Calculated properties

Within transition-state theory on optB88-vdW//r²SCAN+rVV10, the reaction O-[C4H12NSi]* + MoOF4 → O-MoOF3* + [C4H12NSi]F at a full inhibitor layer of bis(dimethylamino)dimethylsilane (bound by SiMe2(NMe2)2 + H* → SiC4H12N* + C2H7N; 2.1 per nm²) on amorphous SiO2 with 4.1 OH per nm² (1.45 nm² cell, gas at 10 Pa) (remark: not checked against measurements; one patch of a glass that a learned potential made; the slab has a lower form; with estimated vibrations) is found to have a log10 of the rate constant from the adsorbed state in s⁻¹ at 400 °C of -1.9.
Within transition-state theory on optB88-vdW//r²SCAN+rVV10, the reaction O-H* + MoO2Cl2 → O-MoO2Cl* + HCl at a full inhibitor layer of ethanol (bound by EtOH + OH* → C2H5O* + H2O; 5.9 per nm²) on amorphous HfO2 with 6.7 OH per nm² (1.19 nm² cell, gas at 10 Pa) (remark: not checked against measurements; a surface atom is drawn up, over an unknown barrier; from a constrained structure, not a true saddle; one patch of a glass that a learned potential made; the true top may be higher; with estimated vibrations) is found to have a log10 of the rate constant from the adsorbed state in s⁻¹ at 400 °C of 4.3.
The reaction HfCp(NMe2)3 → Hf(C5H5)(NMe2)2* + NMe2* (HfCp(NMe2)3 = (cyclopentadienyl)tris(dimethylamido)hafnium) at a full inhibitor layer of hexafluoroacetylacetone (enol) (bound by Hhfac → C5HO2F6* + ½ H2; 2.5 per nm²) on bare Ru(0001) surface (A = 1.57 nm², P = 10 Pa) was studied in transition-state theory on rev-vdW-DF2//r²SCAN+rVV10 (remark: not checked against measurements; from a constrained structure, not a true saddle; the inhibitors move aside, over an unknown barrier; with estimated vibrations), where its log10 of the rate constant from the adsorbed state in s⁻¹ at 250 °C equals -18.5.
Within transition-state theory on rev-vdW-DF2//r²SCAN+rVV10, the reaction [C11H19O2]* + HfCp(NMe2)3 → NMe2* + [C11H19O2]Hf(C5H5)(NMe2)2 (HfCp(NMe2)3 = (cyclopentadienyl)tris(dimethylamido)hafnium) at a full inhibitor layer of 2,2,6,6-tetramethyl-3,5-heptanedione (enol) (bound by Hthd + NH2* → C11H19O2* + NH3; 1.7 per nm²) on amorphous Si3N4 with 4.3 NH2 and 4.3 NH per nm² (1.16 nm² cell, gas at 10 Pa) (remark: not checked against measurements; from a constrained structure, not a true saddle; its edge-sharing tetrahedra may be unusually reactive; one patch of a glass that a learned potential made; the slab has a lower form; with estimated vibrations) is found to have a log10 of the rate constant from the adsorbed state in s⁻¹ at 250 °C of -63.0.